With ωB97M-V//r²SCAN+rVV10, we obtain for the reaction O-H* + SiMe3(OMe) + NH3 → O-SiMe3* + MeOH + NH3 (first ligand exchange) on α-cristobalite SiO2(101) surface with a single-silanol density of 4.9 nm⁻² (1.63 nm² cell) (remark: r2SCAN+rVV10 missed its lab check on barriers; a higher saddle may lie on the way; a lower path may exist; the saddle covers only a later part of the step; the saddle covers only part of the step) a reverse barrier (from the adsorbed products) of 1.25 eV.
Calculations on the etch step Cl2(g) → 2 Cl (each on 1 Si) (Cl2 breaking its Cl-Cl bond) on bare 4H-SiC(11-20) (1.07 nm² cell) with rev-vdW-DF2//r²SCAN+rVV10 (remark: not checked against measurements; a spin crossing wasn't calculated; its electronic state is in doubt; the path was followed in a higher electronic state; the saddle may be that of another motion) yield a reverse barrier of 3.13 eV.
Calculations on the etch step (*C)2(*CH)CH + NF2(g) → (*C)2(*CH)C• + NHF2(g) (NF2• taking H) on diamond(100)-(2×1) with each dimer atom capped by one H (1.01 nm² cell) with HSE06-D3(BJ)//r²SCAN+rVV10 with a ωB97M-V cluster correction (remark: r2SCAN+rVV10 missed its lab check on barriers; semilocal DFT tends to lower or remove radicals' barriers; the product is barely a minimum) yield a reverse barrier (from the adsorbed products) of 0.06 eV.
With r²SCAN+rVV10, we obtain for the etch step (*N)2(*NH)Ge(NH2) + HCl(g) → (*N)2(*NH)GeCl + NH3(g) (HCl replacing NH2; Ge in place of the reacting Si atom) on β-Si3N4(0001) with 6.0 NH2 and 6.0 NH per nm² (1.50 nm² cell) (remark: this method missed its lab check on barriers; a higher saddle may lie on the way; the saddle covers only a later part of the step; the saddle covers only part of the step) a reverse barrier (from the adsorbed products) of 1.12 eV.
With r²SCAN+rVV10, we obtain for Ge dangling bond back-bonded to two Ge and one O near the GeO2/Ge(001) interface (0.9 Å into the Ge from interface 1, total charge 0, reaction: among the atoms of Ge-H + HCl, a step that breaks Ge-H and O-H and forms Ge-Cl and H-H) (remark: one path at one site in one model; a more direct path may be much lower; the products have a lower arrangement; not checked against measurements) a reverse barrier of 0.14 eV.
Calculations on an As• site back-bonded to two Ga and one As, near the interface of Al2O3 grown on As-terminated GaAs(001) (1.6 Å into the GaAs from interface 2, the lower As-terminated (001) face of GaAs against Al2O3, total charge 0, reaction: As-H + H′2 → As-H′ + HH′) with DFT (r2SCAN) (remark: one path at one site in one model; an end point may not be fully relaxed; more than one step, with one saddle converged; the path dips below its end; not checked against measurements) yield a reverse barrier of 0.67 eV.
With HSE06-D3(BJ)//r²SCAN+rVV10 with a ωB97M-V cluster correction, we obtain for the etch step (*Ge)GeBr3 + F(g) → *Ge• + GeBr3F(g) (F• breaking the last Ge-Ge back bond; once the site has reacted with 2 Br2) on Ge(100)-(2×1), with one Br on each dimer atom (1.28 nm² cell) (remark: r2SCAN+rVV10 missed its lab check on barriers; includes the strain of a crowded layer; other bonds change too; semilocal DFT tends to lower or remove radicals' barriers) a reverse barrier (from the adsorbed products) of 5.00 eV and an overall barrier (largest rise from any state to a later one, desorption included) of 0.53 eV.
With RPBE//r²SCAN+rVV10, we obtain for the reaction SiH(NMe2)3 → SiH(NMe2)2* + NMe2* (dissociative adsorption) on Si(100)-p(2×2), bare, with buckled dimers (1.18 nm² cell) (remark: r2SCAN+rVV10 missed its lab check on barriers; other bonds change too) a reverse barrier of 1.55 eV.